Calculated properties

reaction Ir(cyclo[CCH2CH2CHCHCH2CH2CH])(MeCp)* → Ir(MeCp)* + cyclo[CCH2CH2CHCHCH2CH2CH]* on Ir(111) precovered with 3.7 N per nm², cell cross-section 1.61 nm^2 by harmonic transition-state theory on optB88-vdW//rev-vdW-DF2 (remark: the same calculation in rev-vdW-DF2 missed its lab check on clean surfaces' barriers; DFT didn't follow the whole path) -> log10 of the site-normalized backward rate constant in s⁻¹ at unit coverages, 300 °C -5.8
reaction ZrBr* + H* → Zr* + HBr* on Al-terminated D023-ZrAl3(110) by harmonic transition-state theory on RPBE//rev-vdW-DF2 -> log10 of the site-normalized backward rate constant in s⁻¹ at unit coverages, 300 °C 13.0
the reaction AlH2(Cp)* → AlH(Cp)* + H* on Al-terminated Ni2Al3(10-11) by harmonic transition-state theory on rev-vdW-DF2 (remark: this method missed its lab check on barriers) -> log10 of the site-normalized backward rate constant in s⁻¹ at unit coverages, 300 °C 8.6, reactive sticking coefficient at 300 °C (log10) 0.0
SiH3SiH2SiH2* → SiH2SiH2* + SiH3* on the Si-terminated HfSi(210) surface (b < c < a) by harmonic transition-state theory on rev-vdW-DF2 (remark: this method missed its lab check on barriers; no saddle was found on the path) -> log10 of the site-normalized backward rate constant in s⁻¹ at unit coverages, 300 °C 7.2
reaction Ta(N(CH3)2)2* → Ta(N(CH3)2)* + N(CH3)2* on Al-terminated Al3Ta(110) precovered with 17.2 Al per nm², cell cross-section 1.4 nm^2 by harmonic transition-state theory on rev-vdW-DF2 (remark: this method missed its lab check on clean surfaces' barriers; the surface itself rearranges; an adsorbed state may be short-lived; a lower path, on which other bonds change too, may exist) -> log10 of the site-normalized backward rate constant in s⁻¹ at unit coverages, 300 °C 4.1
reaction Mo(N(CH3)2)4* → Mo(CH3NCH2)(N(CH3)2)3* + H* on Si-terminated tetragonal MoSi2(112) by harmonic transition-state theory on rev-vdW-DF2 (remark: this method missed its lab check on barriers) -> log10 of the site-normalized backward rate constant in s⁻¹ at unit coverages, 300 °C -0.3, reactive sticking coefficient at 300 °C (log10) 0.0
SiF4* → SiF3* + F* on Si-terminated tetragonal WSi2(112) with 9.6 F/nm² preadsorbed, cell cross-section 1.24 nm^2 by harmonic transition-state theory on rev-vdW-DF2 (remark: this method missed its lab check on clean surfaces' barriers; the surface itself rearranges; the layer rearranges into a higher form than its reference, and a lower one may exist; an adsorbed state may be short-lived; may include a further rebuilding of the surface) -> log10 of the site-normalized backward rate constant in s⁻¹ at unit coverages, 300 °C 0.7
decomposition of SiH2I2* to SiH2I* + I* over silicon-terminated NiSi2(111) with preadsorbed chlorine (8.7 atoms/nm²), cell cross-section 1.15 nm^2 by harmonic transition-state theory on rev-vdW-DF2 (remark: this method missed its lab check on clean surfaces' barriers; the surface itself rearranges; the layer rearranges into a higher form than its reference, and a lower one may exist; an adsorbed state may be short-lived; the barrier may be too high, as the path starts above the reactants' lowest state) -> log10 of the site-normalized backward rate constant in s⁻¹ at unit coverages, 300 °C 3.7
CH2C* → CHC* + H* step on the (101) face of Al/Cu-terminated θ-CuAl2 by harmonic transition-state theory on r²SCAN+rVV10//rev-vdW-DF2 (remark: the same calculation in rev-vdW-DF2 missed its lab check on barriers) -> log10 of the site-normalized backward rate constant in s⁻¹ at unit coverages, 300 °C 3.8
SiH4* → SiH3* + H* on δ-Ni2Si(100) (b < a < c), Ni-terminated, 13.4 Si nm⁻² precoverage, cell cross-section 1.05 nm^2 by harmonic transition-state theory on RPBE//rev-vdW-DF2 (remark: the surface itself rearranges) -> log10 of the site-normalized backward rate constant in s⁻¹ at unit coverages, 300 °C -4.4, reactive sticking coefficient at 300 °C (log10) -9.3
dissociation of adsorbed SiH2Cl2 into adsorbed SiH2Cl and adsorbed Cl on the Si-terminated (011) surface of IrSi (b < a < c setting) precovered with 7.6 Si per nm², cell cross-section 1.57 nm^2 by harmonic transition-state theory on RPBE//rev-vdW-DF2 (remark: the surface itself rearranges) -> log10 of the site-normalized backward rate constant in s⁻¹ at unit coverages, 300 °C -1.3
Al(CH3)2Cl + RuF5 → Al(CH3)2ClF + RuF4 reaction with all species adsorbed on Al/Ru-terminated RuAl(110) by harmonic transition-state theory on r²SCAN+rVV10//rev-vdW-DF2 (remark: the same calculation in rev-vdW-DF2 missed its lab check on barriers; an adsorbate has partly split; the energy of spin polarization is rev-vdW-DF2's; the path may rise further; only an estimate, as no saddle converged; the slab's lower magnetic state isn't used; further bonds break past the saddle) -> log10 of the site-normalized backward rate constant in s⁻¹ at unit coverages, 300 °C 0.3
reaction Hf(CH3O)(MeCp)2(NH)* + H* → Hf(MeCp)2(NH)* + CH3OH* on Hf/N-terminated HfN(100) by harmonic transition-state theory on rev-vdW-DF2 (remark: this method missed its lab check on barriers; an adsorbate's ring lies on the surface, and has nearly left its metal; a much lower path may exist; only an estimate, as no saddle converged) -> log10 of the site-normalized backward rate constant in s⁻¹ at unit coverages, 300 °C -2.6
the reaction RuO(chd)* → Ru(chd)* + O* on Ru(10-11), chd: 1,3-cyclohexadiene by harmonic transition-state theory on optB88-vdW//rev-vdW-DF2 (remark: the same calculation in rev-vdW-DF2 missed its lab check on barriers; an adsorbate's ring lies on the surface, and has nearly left its metal) -> log10 of the site-normalized backward rate constant in s⁻¹ at unit coverages, 300 °C 7.4
reaction Rh(EtCp)(cod)* → Rh(cyclo[CCH2CH2CHCHCH2CH2CH])(EtCp)* + H* on Rh(100), cod: 1,5-cyclooctadiene by harmonic transition-state theory on rev-vdW-DF2 (remark: this method missed its lab check on barriers; an adsorbate's ring lies on the surface, and has nearly left its metal; the path may rise further; only an estimate, as no saddle converged; further bonds break past the saddle) -> log10 of the site-normalized backward rate constant in s⁻¹ at unit coverages, 300 °C -8.6
reaction PtO(MeCp)* → Pt(MeCp)* + O* on Pt(111) by harmonic transition-state theory on optB88-vdW//rev-vdW-DF2 (remark: the same calculation in rev-vdW-DF2 missed its lab check on barriers) -> log10 of the site-normalized backward rate constant in s⁻¹ at unit coverages, 300 °C 7.0
reaction Sc(cyclo[CCHCHCHCH])Cp2* → ScCp2* + cyclo[CCHCHCHCH]* on Sc/Si-terminated ScSi(010) (axes c < a < b) by harmonic transition-state theory on RPBE//rev-vdW-DF2 (remark: the saddle has no imaginary mode on a rigid slab; the barrier may be too low, as DFT didn't follow the whole path) -> log10 of the site-normalized backward rate constant in s⁻¹ at unit coverages, 300 °C 4.7
the reaction NO* → N* + O* on Si/Ti-terminated Ti5Si3(0001) by harmonic transition-state theory on optB88-vdW//rev-vdW-DF2 (remark: the same calculation in rev-vdW-DF2 missed its lab check on barriers; the program warned about an electronic state; an adsorbed atom has sunk below the surface) -> log10 of the site-normalized backward rate constant in s⁻¹ at unit coverages, 300 °C -45.8
reaction Mo(PhEt)2* → Mo(PhEt)* + PhEt* on Mo(110), PhEt: ethylbenzene by harmonic transition-state theory on optB88-vdW//rev-vdW-DF2 (remark: the same calculation in rev-vdW-DF2 missed its lab check on barriers; an adsorbate's ring lies on the surface, and has nearly left its metal; the path may rise further; only an estimate, as no saddle converged) -> log10 of the site-normalized backward rate constant in s⁻¹ at unit coverages, 300 °C -25.6
the reaction Si3H8* → SiH3SiH2* + SiH3* on Co/Si-terminated CoSi(100) precovered with 2.6 acac per nm², 1.56 nm² cell, acac: acetylacetonate by harmonic transition-state theory on rev-vdW-DF2 (remark: this method missed its lab check on clean surfaces' barriers) -> log10 of the site-normalized backward rate constant in s⁻¹ at unit coverages, 300 °C 6.3, decadic logarithm of the reactive sticking coefficient at 300 °C in the absence of blocking by the layer -3.4
reaction Si3H8* → SiH3SiHSiH3* + H* on Ru/Si-terminated CsCl-type RuSi(110) precovered with 12.3 O per nm², cell cross-section 0.97 nm^2 by harmonic transition-state theory on rev-vdW-DF2 (remark: this method missed its lab check on clean surfaces' barriers; the surface itself rearranges; an adsorbed state may be short-lived; the layer rearranges into a lower form than its reference; the layer has a lower arrangement that the search missed; the barrier may be too high, as the path starts above the reactants' lowest state; counts from the reactant's rearranged layer; the top may be too high, as its layer is in a higher form than the reactant's; the search may have missed a lower arrangement of the layer; may include a further rebuilding of the surface; a lower path, on which other bonds change too, may exist) -> log10 of the site-normalized backward rate constant in s⁻¹ at unit coverages, 300 °C 3.2
AlH2(acac)* → AlH2* + acac* on the Al-terminated NiAl(100) surface, acac: acetylacetonate by harmonic transition-state theory on rev-vdW-DF2 (remark: this method missed its lab check on barriers) -> log10 of the site-normalized backward rate constant in s⁻¹ at unit coverages, 300 °C 6.7, reactive sticking coefficient at 300 °C (log10) 0.0
the reaction Si3H8* → SiH3SiHSiH3* + H* on Si-terminated PtSi(011) (axes b < a < c) precovered with 5.1 F per nm², 1.58 nm² cell by harmonic transition-state theory on optB88-vdW//rev-vdW-DF2 (remark: the same calculation in rev-vdW-DF2 missed its lab check on clean surfaces' barriers) -> log10 of the site-normalized backward rate constant in s⁻¹ at unit coverages, 300 °C 10.4
the reaction Ta((CH3)3CN)(N(CH3)2)3(NH3)* → Ta((CH3)3CN)(N(CH3)2)2(NH3)* + N(CH3)2* on N-terminated ε-TaN(10-11) by harmonic transition-state theory on optB88-vdW//rev-vdW-DF2 (remark: the same calculation in rev-vdW-DF2 missed its lab check on barriers) -> log10 of the site-normalized backward rate constant in s⁻¹ at unit coverages, 300 °C -7.3